| compound | system | method | remark | rate of change with pressure of E$_T$ − E$_V$ for the (0/-1) level [meV/GPa] | pressure derivative of the (0/-1) level depth below the conduction-band minimum [meV/GPa] |
|---|---|---|---|---|---|
| rhombohedral LaAlO$_3$ | F–vacancy complex (F$_\text{O}$–V$_\text{La}$), most stable configuration of each charge state | HSE06 | rough, as the host's stress is far from linear; not checked against measurements | -2 | -7 |